Simulation summary

DD-r2SCAN + one-dimensional multiphonon theory with HSE06 coupling gives Sn on Ti's site in anatase TiO2 [I41/amd] (net spin 1 μB at charge +1 and 0 μB at charge 0) (remark: the host also self-traps holes; from an extrapolated curve; such values missed their lab check badly, and real capture can be far faster) a direct multiphonon capture cross-section at 300 K (hole capture at charge 0) of 7.2e-15 cm².

HSE06 + one-dimensional multiphonon theory predicts that a native C interstitial adjacent to Mg at the Si position (C_i–Mg_Si) in 4H-CSi [P63mc, no. 186] (on the quasi-cubic site of Si, net spin 1 μB at charge +1 and 0 μB at charge 0, in a metastable form at charge 0) (remark: it has rearranged away from the named sites; from an extrapolated curve; such values missed their lab check badly, and real capture can be far faster) has a direct multiphonon capture cross-section at 300 K (hole capture at charge 0) of 6.8e-16 cm², a direct multiphonon capture cross-section at 150 K (hole capture at charge 0) of 7.9e-16 cm², a direct multiphonon capture cross-section at 450 K (hole capture at charge 0) of 6.7e-16 cm², a direct multiphonon capture coefficient at 300 K (hole capture at charge 0) of 6.2e-09 cm³/s and an activation energy of the capture cross-section near 300 K (hole capture at charge 0) of 0.00 eV.

HSE06 + one-dimensional multiphonon theory gives Ba at the Zr position (Ba_Zr) in monoclinic O2Zr (net spin 1 μB at charge -1 and 0 μB at charge -2) (remark: one charge is never the lowest (negative U); such values missed their lab check badly, and real capture can be far faster) a direct multiphonon capture cross-section at 300 K (electron capture at charge -1) of 1.2e-23 cm², a direct multiphonon capture cross-section at 450 K (electron capture at charge -1) of 9.4e-22 cm², a direct multiphonon capture coefficient at 300 K (electron capture at charge -1) of 8.2e-17 cm³/s and an activation energy of the capture cross-section near 300 K (electron capture at charge -1) of 0.27 eV.

HSE06 + one-dimensional multiphonon theory gives a vacant N site adjacent to P at the Si position (Va_N–P_Si) in beta-N4Si3 (on the N site with 3 Si neighbours at a mean 1.74 Å, net spin 0 μB at charge +2 and 1 μB at charge +1) (remark: one charge is never the lowest (negative U); one vibration describes it poorly; such values missed their lab check badly, and real capture can be far faster) a direct multiphonon capture cross-section at 300 K (hole capture at charge +1) of 1e-18 cm², a direct multiphonon capture cross-section at 150 K (hole capture at charge +1) of 7.8e-20 cm², a direct multiphonon capture cross-section at 450 K (hole capture at charge +1) of 3.1e-18 cm², a direct multiphonon capture coefficient at 300 K (hole capture at charge +1) of 1.2e-11 cm³/s and an activation energy of the capture cross-section near 300 K (hole capture at charge +1) of 0.08 eV.

DD-r2SCAN + one-dimensional multiphonon theory with HSE06 coupling predicts that the H interstitial adjacent to F at the N position (H_i–F_N) in wurtzite GaN [P63mc, no. 186] (net spin 0 μB at charge +3 and 1 μB at charge +2) (remark: one charge is never the lowest (negative U); the pair isn't bound at some charges; one vibration describes it poorly; from an extrapolated curve; near or past the s-wave limit, so it only shows fast capture; such values missed their lab check badly, and real capture can be far faster) has a direct multiphonon capture cross-section at 300 K (electron capture at charge +3) of 1.4e-11 cm².

HSE06 + one-dimensional multiphonon theory predicts that Te at the O position (Te_O) in α-Al2O3 [R-3c, no. 167] (net spin 0 μB at charge +2 and 1 μB at charge +1) (remark: other routes probably dominate; such values missed their lab check badly, and real capture can be far faster) has a direct multiphonon capture cross-section at 300 K (electron capture at charge +2) of 5.1e-23 cm², a direct multiphonon capture cross-section at 150 K (electron capture at charge +2) of 1.6e-23 cm², a direct multiphonon capture cross-section at 450 K (electron capture at charge +2) of 3.5e-22 cm², a direct multiphonon capture coefficient at 300 K (electron capture at charge +2) of 9.7e-16 cm³/s and an activation energy of the capture cross-section near 300 K (electron capture at charge +2) of 0.09 eV.

HISS + one-dimensional multiphonon theory with HSE06 coupling predicts that the O interstitial adjacent to substitutional Zn (O_i–Zn_Si) in diamond cubic Si (net spin 1 μB at charge -1 and 0 μB at charge -2) (remark: the pair isn't bound at some charges; one vibration describes it poorly; such values missed their lab check badly, and real capture can be far faster) has a direct multiphonon capture cross-section at 300 K (electron capture at charge -1) of 3.4e-16 cm².

HSE06 + one-dimensional multiphonon theory gives Au at the Ga position (Au_Ga) in β-Ga2O3 (on the Ga site with 6 O neighbours at a mean 2.00 Å, net spin 1 μB at charge +1 and 0 μB at charge 0) (remark: the host also self-traps holes; from an extrapolated curve; depends on where the coupling is taken; such values missed their lab check badly, and real capture can be far faster) a direct multiphonon capture cross-section at 300 K (hole capture at charge 0) of 4.4e-17 cm², a direct multiphonon capture cross-section at 150 K (hole capture at charge 0) of 2.2e-17 cm², a direct multiphonon capture cross-section at 450 K (hole capture at charge 0) of 9.7e-17 cm², a direct multiphonon capture coefficient at 300 K (hole capture at charge 0) of 2.7e-10 cm³/s and an activation energy of the capture cross-section near 300 K (hole capture at charge 0) of 0.04 eV.

HISS + one-dimensional multiphonon theory with HSE06 coupling predicts that Zn at the In position (Zn_In) in bixbyite In2O3 [Ia-3, no. 206] (on the In site with 6 O neighbours at a mean 2.19 Å, net spin 1 μB at charge 0 and 0 μB at charge -1, in a metastable form at charge 0) (remark: the same atoms are lower as another defect; the carrier changes its orbital on the way; the host also self-traps holes; from an extrapolated curve; near or past the s-wave limit, so it only shows fast capture; such values missed their lab check badly, and real capture can be far faster) has a direct multiphonon capture cross-section at 300 K (hole capture at charge -1) of 1.2e-11 cm².

HISS + one-dimensional multiphonon theory with HSE06 coupling predicts that a vacant O site adjacent to Y at the Zr position (Va_O–Y_Zr) in ordered Hf0.5Zr0.5O2 [Pc, no. 7] (on the O site with 1 Hf + 2 Zr neighbours at a mean 2.11 Å, net spin 1 μB at charge +2 and 0 μB at charge +1) (remark: the host also self-traps holes; from an extrapolated curve; such values missed their lab check badly, and real capture can be far faster) has a direct multiphonon capture cross-section at 300 K (hole capture at charge +1) of 1.5e-16 cm².

HISS + one-dimensional multiphonon theory with HSE06 coupling predicts that a vacant Ga site adjacent to Sn at the Ga position (Va_Ga–Sn_Ga) in ZB AsGa (net spin 1 μB at charge -1 and 0 μB at charge -2) (remark: from an extrapolated curve; other routes probably dominate; such values missed their lab check badly, and real capture can be far faster) has a direct multiphonon capture cross-section at 300 K (electron capture at charge -1) of 2.7e-21 cm².

HISS + one-dimensional multiphonon theory with HSE06 coupling predicts that Na at the Al position (Na_Al) in 2H-AlN (net spin 1 μB at charge -1 and 0 μB at charge -2) (remark: from an extrapolated curve; other routes probably dominate; such values missed their lab check badly, and real capture can be far faster) has a direct multiphonon capture cross-section at 300 K (hole capture at charge -2) of 2.2e-19 cm².

DD-r2SCAN + one-dimensional multiphonon theory with HSE06 coupling gives Ni on Ti's site in tetragonal SrTiO3 [I4/mcm] (net spin 0 μB at charge 0 and 1 μB at charge -1) (remark: one charge is never the lowest (negative U); depends on the cell's size; may include a distortion of the host itself; from an extrapolated curve; other routes probably dominate; such values missed their lab check badly, and real capture can be far faster) a direct multiphonon capture cross-section at 300 K (electron capture at charge 0) of 6.5e-22 cm².

HISS + one-dimensional multiphonon theory with HSE06 coupling predicts that a N-on-O antisite defect (N_O) in sinoite (N2OSi2) (net spin 1 μB at charge 0 and 0 μB at charge -1) (remark: from an extrapolated curve; other routes probably dominate; such values missed their lab check badly, and real capture can be far faster) has a direct multiphonon capture cross-section at 300 K (hole capture at charge -1) of 1.6e-16 cm².

HISS + one-dimensional multiphonon theory with HSE06 coupling gives Bi at the Zn position (Bi_Zn) in B4 OZn (net spin 0 μB at charge +3 and 1 μB at charge +2) (remark: one vibration describes it poorly; other routes probably dominate; such values missed their lab check badly, and real capture can be far faster) a direct multiphonon capture cross-section at 300 K (electron capture at charge +3) of 2.7e-21 cm².

DD-r2SCAN + one-dimensional multiphonon theory with HSE06 coupling gives a vacant O site adjacent to Sc at the Hf position (Va_O–Sc_Hf) in monoclinic HfO2 (on the O site with 3 Hf neighbours at a mean 2.08 Å, net spin 1 μB at charge +2 and 0 μB at charge +1) (remark: the host also self-traps holes; from an extrapolated curve; such values missed their lab check badly, and real capture can be far faster) a direct multiphonon capture cross-section at 300 K (hole capture at charge +1) of 1.8e-17 cm².

HISS + one-dimensional multiphonon theory with HSE06 coupling predicts that F on O's site next to a vacancy of O in α-quartz SiO2 [P3221] (net spin 0 μB at charge +3 and 1 μB at charge +2, in a metastable form at charge +2) (remark: one charge is never the lowest (negative U); the pair isn't bound at some charges; an unsure charge correction; one vibration describes it poorly; from an extrapolated curve; other routes probably dominate; near or past the s-wave limit, so it only shows fast capture; such values missed their lab check badly, and real capture can be far faster) has a direct multiphonon capture cross-section at 300 K (electron capture at charge +3) of 4e-13 cm².